Simulation summary

Within DFT (PBE), the (101) surface of LaFe2P2 in I4/mmm (7.1 Å film) (remark: doubtful) is found to have a specific surface energy of 1.64 J m⁻².

Fe₃Co₂Ni₃ in Pm was studied in PET-OMat-S (machine-learned potential), where its incompressibility equals 89 GPa.

Sn substituting for Sb (site 1 of 2) in Ga3AsSb2 in P3m1 (1 in 8) was studied in RPBE (remark: doubtful: it includes the strain energy of another functional's geometry), where its substitution energy equals 0.74 eV.

Within DFT (PBE), a (112̄0)-oriented GdEuO₂ surface in R3m (3.8 Å thick film) is found to have a vacuum work function of 2.71 eV.

Within HSE06@PBE, V_Ge⁰ in GeSi₂O₆ in C2 (36-atom supercell) is found to have a calculated largest gap near EF of 3.418 eV, a calculated HOMO-LUMO gap of 1.268 eV, a net spin magnetic moment per cell of 4 Bohr magnetons and a largest local spin magnetic moment μ_spin of 0.549 Bohr magnetons.

Within DFT (PBE), a (100) film of ZrAl3 (about 8 Å thick, with Co for the outermost Al) is found to have a vacuum work function of 3.93 eV.

a (110)-oriented zinc-blende tantalum carbide surface (8.5 Å thick film) was studied in PET-MAD-S 1.6 (machine-learned potential), where its specific surface energy equals 2.50 J m⁻². In the lab, TaC (phase not stated) shows a mean surface energy of 1.29 J/m² (1373 K).

WMo₅ in P2/m was studied in r2SCAN meta-GGA, where its density of states N(E) averaged over approximately EF ± 0.2 eV equals 0.531 states/eV per atom.

Within DFT (PBEsol), the (001) surface of FeAsS in P21/c (5.3 Å film) (remark: doubtful) is found to have a specific surface energy of 1.22 J m⁻².

a (100)-oriented InCu₃O₂ surface in P2 (4.6 Å thick film) was studied in DFT (PBEsol), where its calculated lowest direct band-gap energy E_dir equals 0.891 eV.

N_O in α-tin monoxide in P4/nmm (12.5% N doping, +1.2% biaxial strain in the (001) plane) was studied in PBE+D3(BJ), where its density of states N(E) averaged over approximately EF ± 0.4 eV equals 0.134 states/eV per atom.

Sn₃PbSeS₃ in P4/mmm was studied in DFT (PBE), where its largest normal-mode wavenumber at the simulation cell's Brillouin-zone center equals 128.0 cm^-1.

Within r2SCAN meta-GGA, a (100) slab of chromium arsenide (CrAs) in Pnma (11.2 Å thick film) (remark: doubtful: the cells may differ in a second way, such as a distortion that only some of them made, so their differences needn't come from the stated change) is found to have a vacuum work function of 5.05 eV.

a (001)-oriented rutile-type calcium bromide surface (4.4 Å thick film) was studied in PBEsol+D3, where its E_vac − E_VBM equals 7.36 eV.

Oᵢ⁰ in L12 Ni₃Pd in Pm3̄m (32-atom supercell) was studied in DFT (PBE), where its largest host-atom relaxation distance equals 0.160 Å.

GaGe₈Si₃ in P1 (small pair separation) was studied in PET-OMAD-S (machine-learned potential), where its pair binding energy (negative = bound) equals 0.315 eV.

S_N in Ge₂SiN₄ in I4̄2d (1 in every 16 substituted) was studied in MS2 (remark: doubtful: it includes the strain energy of another functional's geometry), where its substitution energy equals 3.18 eV.

Within HSE06@PBE, a (100)-oriented Li₂AgAlN₂ surface in Pmn2₁ (6.4 Å thick film) (remark: doubtful: the cells may differ in a second way, such as a distortion that only some of them made, so their differences needn't come from the stated change) is found to have a calculated VBM–CBM gap of 2.20 eV.

a (110)-oriented chalcopyrite silver indium selenide surface (12.9 Å thick film) was studied in r²SCAN+D3(BJ)-ATM, where its E_vac − E_VBM equals 5.83 eV.

Zr3WTiC5 in R3m was studied in SevenNet-l3i5 (machine-learned potential), where its C44 equals 174.0 GPa and its Poisson's ratio from the Hill-averaged bulk and shear moduli equals 0.261.

Within r2SCAN meta-GGA, 3C-silicon carbide (remark: doubtful: it includes the strain energy of another functional's geometry) is found to have a ΔEf of -0.36 eV per atom. In experiments on SiC (F-43m), the formation enthalpy is -65.3 kJ/mol, or -0.338 eV/atom (cubic, beta, 298.15 K).

a (100)-oriented CoNiSi₂ surface in Pmn2₁ (4.8 Å thick film) was studied in PET-OMAD-S (machine-learned potential), where its specific surface energy equals 2.27 J m⁻².

Within DFT (PBEsol), a (010)-oriented PtPdSi₂ surface in P2₁/m (7.1 Å thick film) is found to have a calculated VBM–CBM gap of 0.00 eV.

The (010) surface of Sb4Se3Te3 in C2/m (8.3 Å film) was studied in DFT (PBEsol), where its E_vac − E_VBM equals 4.92 eV.

Within DFT (PBE), ordered Mg₀.₇₅Hg₀.₂₅F₂ in P2/m is found to have a cell volume per atom of 13.1 Å³/atom.

Within HSE06+D3(BJ), Si_As in paradamite (HZn₂AsO₅) (1 in every 4 substituted) (remark: doubtful) is found to have a net spin magnetic moment per cell of 1 Bohr magnetons.

A sheet of Sn4S5Se3 in Pm (2 layers) was studied in DFT-LDA (remark: doubtful), where its E_vac − E_VBM equals 6.21 eV.

Within PET-OMAD-S (machine-learned potential), Ti₃Ta₃Ru₄Cu₂ in P3̄m1 is found to have a ΔEf of -0.33 eV per atom.

Within HSE06@PBE, magnesium metasilicate (MgSiO₃) in C2/m is found to have a calculated lowest direct band-gap energy E_dir of 6.810 eV. In experiments on MgSiO3 (enstatite, Pbca), the band gap is 8.8 eV (300 K, normal-incidence specular reflectance).

WRuO₄ in Cmmm was studied in vdW-DF-C09, where its density of states N(E) averaged over approximately EF ± 0.2 eV equals 0.443 states/eV per atom.

Within LAK, ZrSn₃Se₈ in P3̄m1 is found to have an electron effective mass m* of 0.46 m₀.

BiSbS₃ in Cm was studied in PBE+D4, where its electron effective mass m* equals 0.27 m₀.